Pt_3 on clean TiN(100), most stable configuration found, no reaction with the surface by RPBE (remark: the same calculation in r2SCAN+rVV10 missed its lab check) → binding energy per atom against isolated adatoms (positive if bound) 0.51 eV, energy to detach one atom as an isolated adatom 1.08 eV, energy per atom relative to the bulk metal 0.89 eV, binding energy per atom against free atoms (positive if bound) 3.94 eV
a 6-atom Sb cluster on α-cristobalite SiO2(101) with 4.9 single silanols per nm², lowest form found, unreacted with the surface by r2SCAN+rVV10 (remark: this method missed its lab check) → binding energy per atom against isolated adatoms (positive if bound) 2.14 eV, energy to detach one atom as an isolated adatom 2.53 eV, binding energy per atom against free atoms (positive if bound) 2.33 eV, energy to split into adsorbed clusters of 4 and 2 atoms 1.20 eV, energy to split into adsorbed clusters of 3 and 3 atoms 2.56 eV